Simulation summary

formula, symmetry, case, method, remark, result
m-ZrO2, -, Y atom occupying a Zr lattice site adjacent to a Cl atom occupying an O lattice site (YZr–ClO), PBE0, the host may rearrange around Cl_O–Y_Zr(+2); the host may rearrange around Cl_O(+3), pair binding energy for Cl(O)^3+ + Y(Zr)^- → (Cl(O)-Y(Zr))^2+ (positive if bound) 0.85 eV
HfSiO4, I41/amd, La on Hf's site next to P on Si's site, PBE0, La_Hf–P_Si(-4) has rearranged away from the named sites; some electrons of La_Hf–P_Si(-4) may be the host's own; La_Hf–P_Si(-4) may not be converged; some electrons of P_Si(-3) may be the host's own, pair binding energy for La(Hf)^- + P(Si)^3- → (La(Hf)-P(Si))^4- (positive if bound) -0.50 eV
HfZrO4, Pc, "Sc on Hf's site next to a vacancy of O, an ordered alloy", PBE0, -, pair binding energy for Sc(Hf)^0 + V(O)^2+ → (Sc(Hf)-V(O))^2+ (positive if bound) 0.48 eV; pair binding energy for Sc(Hf)^- + V(O)^2+ → (Sc(Hf)-V(O))^+ (positive if bound) 0.78 eV; pair binding energy for Sc(Hf)^- + V(O)^+ → (Sc(Hf)-V(O))^0 (positive if bound) 0.44 eV; pair binding energy for Sc(Hf)^- + V(O)^0 → (Sc(Hf)-V(O))^- (positive if bound) 0.02 eV; pair binding energy for Sc(Hf)^- + V(O)^- → (Sc(Hf)-V(O))^2- (positive if bound) -0.20 eV; pair binding energy for Sc(Hf)^- + V(O)^2- → (Sc(Hf)-V(O))^3- (positive if bound) -0.29 eV
alpha-Al2O3, -, F atom occupying an O lattice site adjacent to a Cl atom occupying an O lattice site (FO–ClO), DFT-r2SCAN, -, pair binding energy for Cl(O)^+ + F(O)^+ → (Cl(O)-F(O))^2+ (positive if bound) -0.24 eV; pair binding energy for Cl(O)^+ + F(O)^- → (Cl(O)-F(O))^0 (positive if bound) 1.27 eV